{"compound": "RhIrP", "space_group": "F-43m", "method": "r2SCAN", "imaginary part of the dielectric constant due to interband transitions at 0.5 eV": 22, "imaginary part of the dielectric constant due to interband transitions at 0.75 eV": 14, "imaginary part of the dielectric constant due to interband transitions at 1 eV": 11, "imaginary part of the dielectric constant due to interband transitions at 1.25 eV": 8.8, "imaginary part of the dielectric constant due to interband transitions at 1.5 eV": 8.9, "imaginary part of the dielectric constant due to interband transitions at 2 eV": 13}